When the H-transfer step from adsorbed NH2NH to the Ru(0001) surface, NH2NH* → NHNH* + H* is calculated with r2SCAN+rVV10//rev-vdW-DF2 (remark: not checked against measurements), the reaction energy E_rxn, non-interacting separate adsorbates is -0.07 eV.
We ran transition-state theory on HSE06-D3(BJ)//r2SCAN+rVV10 on the reaction SiCl4(g) → SiCl3* + Cl* (dissociative adsorption; SiCl3 goes to the C atom and Cl to the Si atom) at an atom of a step's edge and the lower terrace's nearest (bare C and bare Si) on otherwise H-terminated 4H-SiC(0001) with bilayer steps (in-plane supercell area 2.62 nm²) (remark: r2SCAN+rVV10 missed its lab check on barriers) and found that its log10 of the reaction rate per free site in s⁻¹ from the gas at 1 Torr and 1100 °C is 3.3, its log10 of the reaction rate per free site in s⁻¹ from the gas at 1 Torr and 1350 °C is 3.1 and its log10 of the reaction rate per free site in s⁻¹ from the gas at 1 Torr and 1600 °C is 2.9.
When a C atom (in a molecule with no bond to the surface; bonded to H, O and C) of intact adsorbed butanal on α-cristobalite SiO2(101) surface with 4.9 single silanol groups per nm² (surface coverage 0.61 nm⁻²) is calculated with r2SCAN on r2SCAN+rVV10 geometries (remark: at best metastable, as a reacted form is lower; less sure, as electrons probably drifted into a level that the hole pulls down), the net Bader charge of the core-ionized carbon atom, core-hole charge included is -0.03 e and the Bader electrons gained by the adsorbate upon core-hole creation (overestimates the charge transfer) is 0.14.
We ran PBEsol ΔSCF on r2SCAN+rVV10 geometries on a surface Co atom (bonded to 9 Co, and to Cl of the adsorbate; 0.1 Å above the adsorbate-free surface's top heavy atom; one of 4 alike) beside intact adsorbed HfCl4 on bare Co(0001) (coverage 1.19 per nm²) (remark: its lab check passed, but had no case like this; its calibration, in a metal, may not carry over; about the mean of a spin-split line) and found that its Co 2p3/2 core-level binding energy (CLBE, Fermi-level reference, aligned to one measured peak) is 778.14 eV.
We ran r2SCAN on an In atom (bonded to 5 O; 2.79 Å from the defect) at interstitial H (charge -1; as H on metal; nearest metals Zn at 1.8 Å, In at 1.8 Å, In at 2.8 Å, Ga at 2.9 Å and In at 3.0 Å) in amorphous In-Ga-Zn oxide (In:Ga:Zn = 4:1:1) (remark: such values missed their lab check, which had only other elements; a learned potential made the glass; usually not the lowest form at this charge; the sign means little, as η is near 1) and found that its ¹¹⁵In quadrupolar coupling constant C_Q is -72 MHz and its electric-field-gradient (EFG) asymmetry η is 0.95.
When the F + Mn system (two neutral atoms in free space) (lowest-energy state found, zero impact parameter, as a function of c.m. collision energy) is calculated with scalar-relativistic Hartree-Fock (remark: not checked against measurements), the r_min at 1000 eV is 0.3904 Å and the r_min at 3000 eV is 0.2426 Å.
When the +2 charge state of the peroxide created when holes self-trap in amorphous 3:2:1 In-Ga-Zn oxide (mean of sites at the valence band edge) is calculated with HSE06 (relaxed in HSE06) (remark: a learned potential made the glass; not checked against measurements, and a related check on crystals missed), the effective two-electron correlation energy (U_eff) is -0.60 eV.
When hydrogen interstitial defect in a-In-Ga-O, In/Ga = 1/1 (180-atom supercell, sample 2) is calculated with HSE06 (relaxed in HSE06) + transition-state theory with r2SCAN prefactors (remark: a learned potential made the glass; the activation energy is too high, to judge by measurements; the highest saddle's energy is only estimated), the lg(D / cm² s⁻¹) at 100 °C for q = +1 is -18.7, the lg(D / cm² s⁻¹) at 200 °C for q = +1 is -14.9, the lg(D / cm² s⁻¹) at 300 °C for q = +1 is -12.5 and the lg(D / cm² s⁻¹) at 400 °C for q = +1 is -10.9.
When CH3CCH_ad on N-term. ε-TaN(10-11) is calculated with rev-vdW-DF2 (remark: this method missed its lab check), the ΔE_ads (negative for stable adsorption) is -3.53 eV and the formation energy referenced to gas-phase CH4 and H2 is 1.31 eV.
We ran HSE06 on (La,Ga):Hf0.5Zr0.5O2, tetragonal P42/nmc, 6.25% La plus 6.25% Ga cation-site substitution with compensating vacancies on 3.12% of O sites (fully relaxed, single Hf14Zr14La2Ga2O62 SQS) (remark: not checked against measurements; the tetragonal cell is distorted, and is tetragonal only on average) and found that its calculated electronic band gap (counting any defect levels) is 5.60 eV.
We ran RPBE//rev-vdW-DF2 on L10 ZnPt (remark: not checked against measurements) and found that its ΔHf is -0.55 eV atom⁻¹.
When Rh2Si (Pnma) is calculated with r2SCAN + Boltzmann transport (remark: this method missed its lab check; the mean free path is too short for Boltzmann transport to be reliable), the ρph along the a axis at 295 K is 59.9 μΩ-cm, the ρb(295 K), phonon-limited is 63.7 μΩ-cm, the electron-phonon resistivity at 295 K along [001] is 42.3 μΩ-cm and the phonon-limited electrical resistivity at 295 K, averaged over directions is 53.5 μΩ-cm.
When H2O adsorbed on a full inhibitor layer of pyrrole (bound by pyrrole + OH* → C4H4N* + H2O; 3.3 per nm²) on amorphous HfO2 with 6.7 OH/nm² (surface cell area 1.19 nm², p = 10 Pa) is calculated with transition-state theory on rev-vdW-DF2//r2SCAN+rVV10 (remark: r2SCAN+rVV10 missed its lab check on layers' densities and losses; one patch of a glass that a learned potential made), the log10 θeq of the intact molecule at 250 °C, neglecting reactions is -3.8.
When a single water molecule incorporated molecularly or as two hydroxyl groups in amorphous indium gallium zinc oxide (In:Ga:Zn = 1:1:2) (at a site beside a void where it rests at charge 0 as two hydroxyls, with O bonded to Ga at 1.89 Å, Zn at 2.05 Å, and O bonded to Ga at 1.91 Å, In at 2.11 Å, Fermi level at the conduction band minimum, against water vapour) is calculated with DD-PBE0 (remark: a learned potential made the glass; not checked against measurements, and a related check on crystals missed; without dispersion; one site in one model), the ΔEf (charge 0) is -1.16 eV.
We ran r2SCAN on polar orthorhombic (Pca21) HfO2 with La on 6.25% of the cation sites and Ta on 6.25% of the cation sites ((001) film at 0% biaxial strain, one quasi-random Hf28La2Ta2O64 cell, single domain, axis 1 the long one and 3 along the polarization as counted from fluorite) (remark: not checked against measurements) and found that its second-order elastic constant C44 is 91 GPa, its second-order elastic constant C55 is 82 GPa and its second-order elastic constant C66 is 123 GPa.
When the wet-etch reaction in which aqueous OH⁻ breaks the Si-Si bond of silicon modeled as a SiH2(OH)-SiH3 cluster (with 3 extra explicit water molecules and 1 M etchant, via an associative route) is calculated with ωB97M-V/SMD//B3LYP-D4 (remark: this method missed its lab check; the change with temperature is unreliable), the maximum Gibbs energy rise from the reactants or any minimum to a later transition state at 80 °C is 51.6 kJ mol⁻¹ and the log10 k (Eyring, per bond, k in s⁻¹, 80 °C, 1 M etchant) is 5.2.
We ran r2SCAN+rVV10 on polar orthorhombic (Pca21) ZrO2 with La on 6.25% of the cation sites, Ge on 3.12% of the cation sites and compensating vacancies on 1.56% of the O sites (stress-free, one quasi-random Zr29La2GeO63 cell, single domain, axis 1 the long one and 3 along the polarization as counted from fluorite) (remark: not checked against measurements; uncertain, as one strain is very soft) and found that its piezoelectric strain coefficient d33 is -1.7 pm/V, its piezoelectric strain coefficient d31 is -1.3 pm/V, its piezoelectric strain coefficient d32 is -2.9 pm/V, its piezoelectric strain coefficient d15 is 5.3 pm/V and its piezoelectric strain coefficient d24 is 10.2 pm/V.
When Cl substituting for W at the (112)[1-10] symmetric tilt grain boundary in C11b WSi2 (one solute atom per 0.82 nm²) is calculated with r2SCAN (remark: not checked against measurements; the solute relaxes over 1 Å off that site), the min E_seg vs. substitutional solute in bulk WSi2 (E_seg < 0: segregation favored) is -1.92 eV.
When substitutional Ru on one Al site 2.3 Å below the Al-terminated θ-CuAl2(001) surface is calculated with rev-vdW-DF2, the z(Ru) − z(top atoms of clean surface) is -2.52 Å, the displacement Δr of Ru from its nominal lattice site is 0.43 Å, the shortest Ru–Al distance is 2.45 Å, the shortest Ru–Cu distance is 2.68 Å, the Bader charge on Ru is -1.67 e and the largest host-lattice atomic displacement u_max is 0.43 Å.
When an O atom (neighbours Zn at 2.01 Å (which has 4 O), In at 2.12 Å (5 O), In at 2.21 Å (6 O), In at 2.33 Å (6 O)) in a-InGaZnO (In:Ga:Zn = 4:2:3) (pristine, quenched model 1, 1 eV broadening, energies calibrated against the measured ZnO peak) is calculated with LAK with a full core hole on r2SCAN geometries (remark: not checked against measurements; a learned potential made the glass), the peak absorption cross section at the oxygen K edge (1st peak out of 2) is 1.15 Mb and the X-ray absorption cross-section σ at the 2nd of 2 O K-edge peaks is 0.84 Mb.
We ran r2SCAN on an atom of cobalt in place of silicon at the coincidence boundary between Si-terminated (111) CoSi2 and N-terminated (0001) TaN of the WC structure type (most stable site, one antisite atom per 0.86 nm², matched at 7:12 surface cells, rotated by 10.9°, TaN strained by -2.2% and -2.2%) (remark: an idealized interface, with no sites tried inside the TaN; a lower structure may exist; the clean interface may be only metastable) and found that its d_min(Co-Si) at the antisite atom is 2.28 Å, its nearest-neighbour Co-Co distance of the antisite atom is 2.48 Å, its Bader partial charge of the Co antisite defect atom is -0.27 e, its Hirshfeld local moment of the Co antisite is 0.60 μB and its atomic volume of the Co antisite from Voronoi tessellation is 11.0 Å3.
When the reaction MoOCl4 → MoOCl3* + Cl* at a full inhibitor layer of butylphosphonic acid (bound by BuPO3H2 → PC4H10O3* + ½ H2; 5.9 per nm²), less one molecule per cell, on Mo(110) (clean surface) (in-plane cell area 1.54 nm²) is calculated with rev-vdW-DF2//r2SCAN+rVV10 (remark: not checked against measurements; the inhibitors move aside, over an unknown barrier; the reference layer relaxed to a lower form; the top may be a constrained point on the way into the layer), the transition-state energy referenced to the reactants at infinite separation is -0.36 eV.
When the Σ5 (670)/(9-20)[001] asymmetric tilt grain boundary in fcc Al is calculated with PBEsol (remark: the same calculation in r2SCAN missed its lab check), the GB energy is 0.598 J/m^2.
When non-polar orthorhombic (Pbcn) Hf0.5Zr0.5O2 with Sc on 3.12% of the cation sites and Ta on 3.12% of the cation sites (stress-free, one quasi-random Hf15Zr15ScTaO64 cell) is calculated with r2SCAN+rVV10, the average Bader charge per Sc atom is 2.15 e, the average Bader charge per Hf atom is 2.74 e, the average Bader charge per Zr atom is 2.71 e, the average Bader charge per Ta atom is 3.06 e and the average Bader charge per O atom is -1.36 e.